First-principles data

[GGA-PBE] MoW(001) [#11], 20.7 Å film: mean distance to the nearest neighbour = 2.678 Å, distance between the film's outermost nuclei = 19.08 Å, shortest distance between two atoms = 2.551 Å
[revPBE] CaF2 (calcium fluoride) [#225], In_Ca, 1 in 8 (remark: doubtful): net spin moment of the cell = 1 μB, largest spin moment on one atom = 0.299 μB
[GGA-PBEsol] ZrTi2N3 [P-3m1], neutral N vacancy (next to 6 Ti), 24-atom cell: density of states within about 0.4 eV of the Fermi level = 0.418 states/eV per atom
[r²SCAN] AlMn3Ir4 [#229], Ge_Mn, 1 in 12: density of states within about 0.4 eV of the Fermi level = 0.459 states/eV per atom, spin polarisation near the Fermi level = 94.80 %, net spin moment of the cell = 45 μB, largest spin moment on one atom = 3.682 μB
[RPBE] In2NAs [#115] (remark: doubtful): density of states within about 0.4 eV of the Fermi level = 0.124 states/eV per atom
[MACE-MPA-0 (machine-learned potential)] NiCoFe(100) [#12], 11.9 Å film: surface energy = 1.92 J/m²
[DFT-LDA] alpha-quartz GeO2 [P3121], (0001) surface, 9.4 Å film: ionization potential = 8.38 eV
[GGA-PBEsol] NiFeMn [#156], Vac_Ni^{×}, 27-atom cell (remark: doubtful: the cells may be in different spin or electronic states, so their differences needn't come from the stated change): density of states within about 0.4 eV of the Fermi level = 1.396 states/eV per atom, spin polarisation near the Fermi level = 0.09 %, net spin moment of the cell = 1.484 μB, largest spin moment on one atom = 0.872 μB